{"compound": "intermetallic CaNiCu", "space_group": "Imma", "method": "r²SCAN", "Drude plasma energy ħΩ_p [eV]": 3.61, "rms band velocity at the Fermi level [×10⁵ m/s]": 4.93, "ρ0λ product [×10⁻¹⁶ Ω m²]": 19.2, "lowest Drude plasma frequency [eV]": 3.34, "highest plasma frequency ωp in any direction [eV]": 3.80, "best-axis ρλ [×10⁻¹⁶ Ω m²]": 17.9}
{"compound": "Ca2Fe2O5 (calcium iron oxide)", "space_group": "Pbam", "method": "r²SCAN+U", "calculated bandgap [eV]": 2.56}